Computed values

Task: estimate the GGA-PBEsol result for orthorhombic TaSiC$_{2}$ in Pmm2 (remark: doubtful: it includes the strain energy of another functional's geometry).
Answer: formation energy 0.44 eV per atom

Q: What does MACE-MPA-0 (machine-learned potential) give for tetragonal Sr$_{2}$ScNbO$_{6}$ in P4/mmm?
A: The formation energy is -3.18 eV per atom.

Task: estimate the PET-OMAD-S (machine-learned potential) result for Si2CGe in P3m1.
Answer: formation energy 0.30 eV per atom

Task: estimate the PBE+D3(BJ) result for TaMo3S4Se4 in P3m1.
Answer: formation energy -0.86 eV per atom

Q: What does GGA-PBE give for tetragonal Na$_{2}$Au in I4/mcm (remark: doubtful: it includes the strain energy of another functional's geometry)?
A: The formation energy is -0.26 eV per atom.

Q: What does GGA-PBEsol give for orthorhombic TiVSi$_{2}$ in Pmmm?
A: The formation energy is -0.50 eV per atom.

Task: estimate the SevenNet-0+D3(BJ) (machine-learned potential) result for orthorhombic SnPbHf$_{2}$O$_{6}$ in Amm2.
Answer: formation energy -2.65 eV per atom

When Nb2O5 (phase not stated) is measured, the formation enthalpy is -1905 kJ/mol (298 K).
Task: estimate the r²SCAN result for tetragonal Nb$_{2}$O$_{5}$ in I4/mmm.
Answer: formation energy -2.72 eV per atom